Rb2TiBr5 [Pmmm] / r²SCAN+U+rVV10 shifted to the HSE06 gap / long-wavelength limit of the optical refractive index n∞ 1.79 / electronic contribution to the dielectric constant 3.22 / refractive index n (λ = 589 nm) 1.86 / double refraction at long wavelengths 0.041 / birefringence (λ = 589 nm) 0.059 / direct absorption edge (α = 1 μm⁻¹) 3.45 eV
La6PtGa2 [P-62m] / r²SCAN / distance between the nearest lanthanum and platinum atoms 3.07 angstrom / distance between the nearest lanthanum and gallium atoms 3.12 angstrom
La2IrS5 [Pbam] / r²SCAN / lanthanum 5d occupation number per atom 1.8 / lanthanum 4f occupation number per atom 0.2 / mean energy of the filled lanthanum 4f states measured from the Fermi level -1.88 eV / iridium 5d occupation number per atom 7.4 / mean energy of the filled iridium 5d states measured from the Fermi level -2.62 eV / sulfur 3p occupation number per atom 4.6
Ca2Ni5Ga4 [Fmmm] / r²SCAN / width of the hyperbolic frequency range 0.00 eV / average interband contribution to Im(ε) in the 800–2500 nm range 39
Tb7RhBr12 [R-3] / r²SCAN+rVV10 / B 16.5 GPa
PaCuP2 [I4/mmm] / r²SCAN / distance between the nearest copper and phosphorus atoms 2.41 angstrom / dNN(P–P) 2.73 angstrom / distance between the nearest protactinium and phosphorus atoms 2.76 angstrom
K2SrP2O7 [P21/c] / r²SCAN / calculated Eg 5.6 eV
NaCo2Mo2O10H3 [C2/m] / r²SCAN+U / electron effective mass at 11° from the c axis 3.9 m_e / electron eff. mass (11° off the (100) normal) 7.8 m_e / electron effective mass along b 9.3 m_e
Sc2RuIn3 [P63/mmc] / r²SCAN / scandium 3d occupation number per atom 1.7 / mean energy of the filled scandium 3d states measured from the Fermi level -1.40 eV / ruthenium 4d occupation number per atom 7.5 / mean energy of the filled ruthenium 4d states measured from the Fermi level -1.71 eV / indium 5s occupation number per atom 1.0 / mean energy of the filled indium 5s states measured from the Fermi level -6.30 eV
ordered Mg0.5Zn0.5O [I-42d] / r²SCAN + SOC / VB spin splitting 0.00 meV / conduction-band spin splitting 0.00 meV
Sr2MnO4 [P21/c] / r²SCAN+U / principal component of the electric field gradient at the manganese site 5.15 ×10²¹ V/m² / Mn-site field-gradient asymmetry parameter 0.70 / Mn quadrupolar coupling constant CQ (absolute value) 41.1 MHz / highest ν_NQR(Mn) 11.4 MHz
SrRh2SnSb [P4/nmm] / r²SCAN / magnetic moment per atom 0.0 μ_B/atom